Formula; Case; Functional; Shortest Ru-C distance from centre to ligand [Å]; Longest Ru-C bond length from the central atom to a ligand [Å]; IAO atomic charge at the Ru centre [e]; Q_Bader(Ru), central atom [e]
gaseous Ru(CH2CHCHCH2)(PhEt); PhEt: ethylbenzene; PBE0-D3(BJ); 2.121; 2.222; 0.61; 0.64